First-principles data

Calculations on the reaction [C6H6N]* + Hf(MeCp)2Me2 → Me* + [C6H6N]Hf(MeCp)2Me* (Hf(MeCp)2Me2 = dimethylbis(methylcyclopentadienyl)hafnium) at a full inhibitor layer of aniline (bound by aniline → C6H6N* + ½ H2; 2.7 per nm²) on clean W(110) (1.48 nm² supercell, gas pressure 10 Pa) with transition-state theory on r2SCAN+rVV10 (remark: not checked against measurements; the product can fall back, so it assumes a further step that takes 1 s; with estimated vibrations) yield a log10 of the net rate per site in s⁻¹ at 150 °C, ignoring competing reactions of -2.2, a log10 of the net rate per site in s⁻¹ at 250 °C, ignoring competing reactions of -4.3 and a log10 of the net rate per site in s⁻¹ at 350 °C, ignoring competing reactions of -6.2.

With transition-state theory on rev-vdW-DF2//r2SCAN+rVV10, we obtain for methoxo(methyl)bis(methylcyclopentadienyl)hafnium adsorbed on bare amorphous HfO2 (1.19 nm² cell) (remark: this method missed its lab check on desorption; crowded by its periodic images; one patch of a glass that a learned potential made; the adsorbed molecule has a nearly broken bond) an activation energy of non-dissociative desorption at 250 °C (Arrhenius) of 2.23 eV, a decadic logarithm of the molecular desorption rate constant in s⁻¹ at 150 °C of -6.3, a decadic logarithm of the molecular desorption rate constant in s⁻¹ at 250 °C of -1.2, a decadic logarithm of the molecular desorption rate constant in s⁻¹ at 350 °C of 2.3 and a decadic logarithm of the molecular desorption rate constant in s⁻¹ at 450 °C of 4.7.

With transition-state theory on ωB97M-V//r2SCAN+rVV10, we obtain for the reaction O-H* + Ru(EtCp)2 → O-Ru(EtCp)* + EtCpH (Ru(EtCp)2 = bis(ethylcyclopentadienyl)ruthenium) at a full inhibitor layer of benzotriazole (bound by benzotriazole + OH* → C6H4N3* + H2O; 2.1 per nm²), less one molecule per cell, on amorphous SiO₂ surface bearing 4.1 OH groups per nm² (1.45 nm² supercell, gas pressure 10 Pa) (remark: not checked against measurements; one patch of a glass that a learned potential made; the reference layer relaxed to a lower form; the slab has a lower form; with estimated vibrations) a log10 k in s⁻¹ for the product desorption step at 250 °C of 6.4 and a log10 of the reaction probability per surface collision at 250 °C of -14.8.

Calculations on the reaction HfCl4 → HfCl3* + Cl* at a full inhibitor layer of (dimethylamino)trimethylsilane (bound by SiMe3(NMe2) → SiC3H9* + C2H6N*; 1.1 per nm²) on Ru(0001), with a quarter layer of O in hcp hollows (2×2) (1.76 nm² cell) with optB88-vdW//r2SCAN+rVV10 (remark: not checked against measurements) yield an apparent barrier (transition state vs. separated reactants) of -1.63 eV, an ETS − EIS, with the adsorbed state as initial state (IS) of 0.29 eV, an ETS(inhibited) − ETS(uninhibited), each at its best site of 0.27 eV and a reaction energy with the products still adsorbed, referenced to the separated reactants of -1.65 eV.

Calculations on H2 adsorbed on TiN(111) whose next N layer is entirely O, with one O in three carrying H, and with the surface product of O-H* + MoO₂Br₂ → O-MoO₂Br* + HBr (0.93 nm² of surface per supercell) with optB88-vdW//r2SCAN+rVV10 (remark: not checked against measurements; the reference surface relaxed to a lower form) yield an adsorption energy for molecular (undissociated) adsorption, negative if favorable of -0.10 eV.

Calculations on the reaction Al(iBu)3 → C12H26Al* + H* (by C-H scission; Al(iBu)3 = triisobutylaluminium) at a full inhibitor layer of aniline (bound by aniline → C6H6N* + ½ H2; 5.4 per nm²), less one molecule per cell, on clean Cu(111) (1.48 nm² supercell, gas pressure 10 Pa) with transition-state theory on rev-vdW-DF2//r2SCAN+rVV10 (remark: not checked against measurements; with estimated vibrations) yield an Arrhenius parameter Ea for the rate constant from the adsorbed state at 250 °C of 1.62 eV, a log10 of the forward rate constant from the adsorbed state (s⁻¹) at 250 °C of -2.3, a log10 of the rate constant of the reverse reaction in s⁻¹ at 250 °C of 7.6 and a log10 of the reaction probability per surface collision at 250 °C of -16.8.

With transition-state theory on optB88-vdW//r2SCAN+rVV10, we obtain for the reaction MoF6 → MoF4* + F* + F* at a full inhibitor layer of butanethiol (bound by BuSH → C4H9S* + ½ H2; 5.9 per nm²) on clean Mo(110) (1.54 nm² supercell, gas pressure 10 Pa) (remark: not checked against measurements; each molecule is taken to wait as the bound ion; from a constrained structure, not a true saddle; the adsorbed precursor is ionized, so this holds only at about one per cell; the inhibitors move aside, over an unknown barrier; the top may be a constrained point on the way into the layer; with estimated vibrations) an Arrhenius parameter Ea for the rate constant from the adsorbed state at 400 °C of 1.73 eV, a log10 of the forward rate constant from the adsorbed state (s⁻¹) at 400 °C of -0.8 and a log10 of the forward turnover frequency in s⁻¹ at 400 °C, neglecting the reverse reaction of -2.4.